Computed values

Formula	Space group	System	Theory	Average transverse strain [%]
SrBiFeMnO6	R3	-4.5% uniaxial strain along [0001]	PBE	1.038
NiAgCu₄Al₂	R3m, No. 160	-0.8% uniaxial strain parallel to [112̄0]	PBEsol	0.411
V₂W₃N₅	P6̄m2, No. 187	-1.2% uniaxial strain parallel to [0001]	PBE	0.304
Ta₃NbRu₄	I4/mmm, No. 139	+2.4% uniaxial strain parallel to [001]	PBE	-0.796
PtS₂	P3̄m1, No. 164	+2% uniaxial strain parallel to [11̄00]	PBE+D3(BJ)	-0.797
CdZnS₂	P3m1, No. 156	+2% uniaxial strain parallel to [0001]	PBEsol	-0.613
K₄ZnAsP	R3m, No. 160	+1.5% uniaxial strain parallel to [112̄0]	r2SCAN	-0.302
LaYAl₂O₆	I4̄2m, No. 121	-1% uniaxial strain parallel to [001]	PBEsol	0.315
MnGeO₃ ilmenite	-	-1.2% uniaxial strain parallel to [0001]	r2SCAN	0.278
Ga3AlAs4	R3m	+2% uniaxial strain along [1-100]	PBEsol	-0.456
ilmenite CdSnO₃	-	+0.8% uniaxial strain parallel to [0001]	PBEsol	-0.191
Nb₂WCN₂	P3m1, No. 156	-1.6% uniaxial strain parallel to [0001]	PBE	0.296
Pt2SnTe6	P-3m1	-1% uniaxial strain along [1-100]	PBE+D3(BJ)	0.357
PbSrTi₂O₆	P4mm, No. 99	+3% uniaxial strain parallel to [110]	PBEsol	-0.912
Ge₃Si	P3m1, No. 156	+2.4% uniaxial strain parallel to [11̄00]	PBEsol	-0.451
Co₂Ni₂CuPd	P3m1, No. 156	-2% uniaxial strain parallel to [0001]	PBE	0.508
2H-SiC	-	-1% uniaxial strain parallel to [0001]	r2SCAN	0.078
wakefieldite (YVO₄)	-	-1.5% uniaxial strain parallel to [110]	PBEsol	0.620
ZrTiO₄	I4̄m2, No. 119	-1.2% uniaxial strain parallel to [110]	PBEsol	0.505
InAlP₂	P4̄m2, No. 115	-2% uniaxial strain parallel to [001]	PBEsol	0.707
tetragonal WSi₂	-	-1.2% uniaxial strain parallel to [001]	PBE	0.216
HfWTi₃C₅	R3m, No. 160	+1% uniaxial strain parallel to [0001]	PBEsol	-0.231
InH₂F	P4/mmm, No. 123	-0.75% uniaxial strain parallel to [001]	r2SCAN	0.064
MnFeAs	P4/nmm, No. 129	-1.5% uniaxial strain parallel to [110]	PBE	0.289
Mg₄GeSiO₈	P3m1, No. 156	-1.6% uniaxial strain parallel to [0001]	r2SCAN	0.417
Al₄TeSe₂S	P3m1, No. 156	+1.6% uniaxial strain parallel to [11̄00]	PBE+D3(BJ)	-0.353
tetragonal ZrO₂	-	-0.5% uniaxial strain parallel to [001]	PBE	0.048
HfSeTe	P3m1, No. 156	-3% uniaxial strain parallel to [11̄00]	PBE+D3(BJ)	0.578
Ge₅Si₂C	P3m1, No. 156	-1.5% uniaxial strain parallel to [112̄0]	PBEsol	0.329
Bi₃Te₂Se	P3m1, No. 156	-3% uniaxial strain parallel to [11̄00]	PBE+D3(BJ)	1.051
LiGaO₂	P4/mmm, No. 123	-1.6% uniaxial strain parallel to [001]	LDA	0.395
MoGeSi	I4mm, No. 107	+1.5% uniaxial strain parallel to [110]	PBE	-0.205